Computed values

With hybrid DFT (HSE06), we obtain for a substitutional chromium atom in silicon (remark: this charge state isn't settled) a shortest Cr–Si bond length, q = +1 of 2.48 angstrom, a Δr(Cr) from the lattice site, q = +1 of 0.27 angstrom, a shortest Cr–Si bond length, q = 0 of 2.42 angstrom, a Δr(Cr) from the lattice site, q = 0 of 0.14 angstrom, a shortest Cr–Si bond length, q = -1 of 2.40 angstrom and a Δr(Cr) from the lattice site, q = -1 of 0.09 angstrom.

With DD-RSH-CAM, we obtain for chromium at an interstitial site in FeSi-type ruthenium monosilicide (remark: this charge state isn't settled) a shortest Cr–Si bond length, q = +3 of 2.18 angstrom and a shortest Cr–Si bond length, q = +2 of 2.18 angstrom.